Simulation summary

Q: What does HSE06 hybrid DFT give for a complex of a P vacancy defect and a Si dopant on a Ga site in zinc-blende gallium(III) phosphide in F-43m (charge -1, spin 1/2, about C1 symmetry, nucleus: P with 4 Ga at 2.35 to 2.41 Å, 2.41 Å from the atom with the most spin) (remark: a lower, rearranged state exists; the isotropic part lacks core polarization)?
A: The ³¹P HFC Axx (principal value of smallest magnitude) is 135 MHz, the ³¹P hyperfine parameter Ayy (principal value of intermediate magnitude) is 138 MHz and the ³¹P principal hyperfine coupling constant (largest in magnitude) is 195 MHz.

Task: estimate the r2SCAN+rVV10 result for polar o-Hf0.25Zr0.75O2 with 3.12% of the cations replaced by Ba and 1.56% of the O sites left vacant as compensation (cell and ions relaxed to zero stress, single Zr24Hf7BaO63 SQS cell).
Answer: average dynamical charge of Ba, Born (transverse) 2.86 e, average dynamical charge of Zr, Born (transverse) 5.32 e, average dynamical charge of Hf, Born (transverse) 5.29 e and average dynamical charge of O, Born (transverse) -2.66 e

Task: estimate the ωB97M-V/SMD//B3LYP-D4 result for the second transition state in the aqueous cleavage of the Si-C bond of SiH-CH2 at a corner of the cage Si4(CH2)6, whose other corners bear H (a cluster model of SiC) by water (3 further explicit waters, in pure water, associative path; at this point: Si-C breaks and H transfer).
Answer: Wiberg bond order (WBO) of the silicon–carbon bond to the leaving group 0.28, IAO-derived charge of the silicon center 1.32 e and partial charge on the leaving carbon from intrinsic atomic orbital analysis -1.16 e

Task: estimate the r2SCAN molecular dynamics result for one impact of a neutral 50 eV Ar atom on α-quartz SiO2(0001) with 9.7 geminal silanols per nm², F-substituted at 6.3 OH sites per nm² (incident along the normal, aimed at a point 0.1 Å from the highest Si atom, on a line that passes 1.10 Å from F 0.1 Å above the top and 1.50 Å from O 0.4 Å below the top, slab at 0 K) (remark: not checked against measurements; one trajectory, not a mean).
Answer: broken-bond count in the slab among the atoms that remain, after relaxation 3 and new-bond count of the slab between retained atoms, after relaxing 4

Task: estimate the PBEsol on HSE06 geometries result for a complex of an O interstitial and a La dopant on an Al site in α-aluminum oxide (charge +1, spin 1/2, about C1 symmetry, nucleus: O with 4 Al at 1.82 to 1.99 Å, 2.96 Å from the atom with the most spin).
Answer: ¹⁷O hyperfine coupling (Axx + Ayy + Azz)/3 -2.83 MHz, anisotropic part b of the ¹⁷O hyperfine interaction (A∥ = a_iso + 2b) -2.62 MHz, quadrupolar coupling constant χ of oxygen-17 2.46 MHz and site spin magnetisation (Voronoi-cell integration) 0.014 electrons

Q: What does transition-state theory on RPBE//r2SCAN+rVV10 give for the reaction H* + H* → H2(g) (recombinative desorption) at neighbouring atoms of two dimers in one row (Si-H and Si-H) on H-covered Ge(001)-2×1, with its top layer of Si (2.56 nm² cell) (remark: r2SCAN+rVV10 missed its lab check on barriers)?
A: The common logarithm of the reaction rate constant over the barrier (s⁻¹) at T = 300 °C is -4.2, the common logarithm of the reaction rate constant over the barrier (s⁻¹) at T = 400 °C is -1.5 and the common logarithm of the reaction rate constant over the barrier (s⁻¹) at T = 500 °C is 0.5.

Task: estimate the r2SCAN + Landauer transport result for Cl at the Σ3 (111)[1-10] STGB in bcc W (interstitial solute, N/A = 1.44 nm⁻²) (remark: this method missed its lab check on pure metals' clean boundaries; may not be converged).
Answer: solute-induced increase in specific grain boundary resistance -0.23 fΩ m², Sharvin-corrected specific resistance 1.24 fΩ m², electron reflection coefficient R (mean) 51.3 % and G/A (Landauer) 0.4123 ×10¹⁵ S/m²

Task: estimate the rev-vdW-DF2 result for the band of the Hf-O stretch of OH bonded to Hf (mixed with the bend of OH bonded to Hf; 2 modes per cell) at the reacting site before the step O-H* + HfCl4 → O-HfCl3* + HCl on amorphous HfO2 with 6.7 OH per nm² (1.2 nm² cell) (remark: one small patch, and a learned potential made the glass).
Answer: mean bond distance of the stretching bonds 2.023 Å

Q: What does transition-state theory on HSE06-D3(BJ)//r2SCAN+rVV10 give for the etch step (*N)2(*NH)Si(OH) + HF(g) + H2O(g) → (*N)2SiF(OH)···*NH2 + H2O(g) (HF adding across the Si-N back bond (to *NH), with H2O as the proton's relay) on β-Si3N4(0001) (NH2: 6.0 nm⁻², NH: 6.0 nm⁻²) (1.50 nm² surface cell) (remark: r2SCAN+rVV10 missed its lab check on barriers; a proton is already shared or passed in the adsorbed state; the products lie above the transition state)?
A: The log10(k/s⁻¹) for barrier crossing from the adsorbed state at 25 °C is -9.3, the log10(k/s⁻¹) for barrier crossing from the adsorbed state at 250 °C is -0.3 and the log10(k/s⁻¹) for barrier crossing from the adsorbed state at 600 °C is 4.5.

Q: What does r2SCAN+rVV10 with PBEsol's Born charges and ε∞ give for (La, W) co-doped anatase TiO2 (2 La_Ti + 1 W_Ti in 8 f.u.) (most stable configuration found, cell and ions fully relaxed, P1 symmetry, ideal anatase axes (a ≤ b), single-domain response at fixed strain, T = 0 K) (remark: this method missed its lab check; the anatase cell is probably only metastable; the anatase cell is partly reconstructed; another form of the cell is lower in this method)?
A: The Tr(ε_static)/3 is 18.8, the total (electronic + ionic) dielectric constant along a is 24.7 and the εb(0) is 15.7.

Task: estimate the r2SCAN ΔSCF result for a complex of a Sc dopant on a Hf site and a F dopant on an O site in ordered Hf0.5Zr0.5O2 in Pc (polar orthorhombic phase, Hf and Zr in alternate (001) planes, charge -2, on the O site with 2 Zr at 2.04 to 2.16 Å and 1 Hf at 2.13 Å, atom: Zr with 6 O at 2.10 to 2.24 Å and 1 F at 2.20 Å, 2.2 Å from the defect) (remark: such values missed their lab check, which had only other elements).
Answer: Zr 3d core-level binding energy shift from the defect-free crystal -1.94 eV, initial-state term of ΔEB(Zr 3d) (defective minus perfect crystal) -0.93 eV and core-hole screening component of the zirconium 3d XPS chemical shift vs. the defect-free crystal -1.01 eV

Q: What does PW6B95-D3(BJ)//ωB97X-D3(BJ) give for the insertion reaction SiH2I2 + SiHCl → SiH2ISiHClI in the gas phase?
A: The H(products) − H(reactants) at 298 K is -197.2 kJ mol⁻¹.